Simulation summary

Formula	System	Functional	Remark	Result
aqueous cleavage of the Si-O bond of Si(OSiH3)2(O⁻)-OSiH3 (a cluster model of SiO2 in an alkali) by HF with H3O⁺	3 further explicit waters, etchant at 1 mol/L, its parts already together, associative path	ωB97M-V/SMD//B3LYP-D4	this method missed its lab check	electronic energy ΔE of the prereaction complex referenced to the free reactants -129.8 kJ/mol; electronic energy ΔE of transition state 1 (hydrogen transfer and Si–F bond formation) referenced to the free reactants -113.0 kJ/mol; electronic energy of intermediate 1 (adduct) referenced to the infinitely separated reactants -130.2 kJ/mol; ΔE(TS2, H transfer) relative to separated reactants -121.3 kJ/mol; INT2 (adduct) electronic energy relative to infinitely separated reactants -123.1 kJ/mol; electronic energy of TS3 (Si-O bond cleavage) relative to the separated reactants -121.2 kJ/mol
bare surface of amorphous InGaZnO$_4$	band of the symmetric C-H stretch of CH3 bonded to two Zn (one mode per cell) at the reacting site after the step AlMe2* → AlMe* + Me* (earlier: AlMe3 monomer dissociates at its bond to Me), 1.2 nm² cell	r2SCAN+rVV10	such values missed their lab check in r2SCAN+rVV10; one small patch, and a learned potential made the glass; the product may have lower forms	harmonic wavenumber 2981 cm^-1; anharmonic vibrational frequency in the Morse approximation 2854 cm^-1; harmonic vibrational frequency upon H-to-D isotopic substitution 2144 cm^-1
monoclinic HfO$_2$	F$_\text{O}$–Nb$_\text{Hf}$ pair, charge -1, spin 1/2, on the O site with 3 Hf at a mean 2.08 Å, about C1 symmetry, nucleus: Hf with 6 O at 2.04 to 2.20 Å and 1 F at 2.22 Å, 3.58 Å from the atom with the most spin	PBEsol on HSE06 geometries	hardly checked against measurements for such a metal; this charge is never the stable one; the isotropic part lacks core polarization	isotropic component of the ¹⁷⁷Hf hyperfine tensor 8.25 MHz; ¹⁷⁷Hf anisotropic hyperfine parameter b (A∥ = a + 2b) 0.29 MHz
(CH$_3$)$_3$CNH$_2$ on I-precovered Mo(110) (5.3 I/nm²)	1.12 nm² cell	rev-vdW-DF2	-	net Bader charge of the adsorbate -0.01 e; work function shift upon adsorption -0.45 eV; highest harmonic vibrational frequency of the adsorbate 3309 cm^-1
shorted MIM capacitor with a wurtzite AlN(0001) dielectric and Pt(111) electrodes	8 cation planes thick, fcc Pt strained to fit the film, single domain, with 1/3 O added for each outermost cation at its top interface, polarized toward the top interface, at the interface that the polarization points away from	r2SCAN+rVV10	not checked against measurements; an electrode reconstructed; an interface reacted	areal density of contacts between nitrogen in the film and platinum in the electrode 12.0 per nm²; d$_{min}$(N_film–Pt_electrode) 2.17 Å; average N–Pt contact length (N in the film, Pt in the electrode) 2.17 Å; areal density of contacts between aluminum in the film and platinum in the electrode 28.0 per nm²; d$_{min}$(Al_film–Pt_electrode) 2.77 Å; average Al–Pt contact length (Al in the film, Pt in the electrode) 2.99 Å
CH$_3$C(O)CHC(CH$_2$)O surface species on a Ni$_2$Al$_3$(10$\bar{1}$1) slab with aluminum termination	-	rev-vdW-DF2	this method missed its lab check	formation energy relative to CH$_4$(g), H$_2$O(g) and H$_2$(g) 1.86 eV
non-crystalline SiO$_2$ with free OH at an areal density of 1.4 nm⁻²	etch step (*O)3Si(OH) + HF(g) + HF(g) → (*O)3SiF + HF(g) + H2O(g) (HF replacing OH, with a second HF as the proton's relay), at the Si that starts bonded to O at 1.62, O at 1.64, O at 1.64 and O at 1.66 Å, whose 1.62 Å bond breaks, 1.45 nm² cell	r2SCAN+rVV10	this method missed its lab check on barriers; one patch of a glass that a learned potential made; one site of one small amorphous model; other bonds change too; the surface is metastable, as it has a lower form	activation energy from the adsorbed state 0.96 eV
HCOOH* → HCOO* + H* on Cp-precovered Ru(0001) (1.3 Cp/nm²)	1.59 nm² cell	harmonic transition-state theory on RPBE//rev-vdW-DF2	-	log₁₀ of the forward rate constant k$_f$ (s⁻¹) at 200 °C 12.1; log₁₀ of the forward rate constant k$_f$ (s⁻¹) at 300 °C 12.3; log₁₀ of the forward rate constant k$_f$ (s⁻¹) at 400 °C 12.5; base-10 logarithm of the per-site reverse rate constant in s⁻¹ at 300 °C and unit coverages 3.4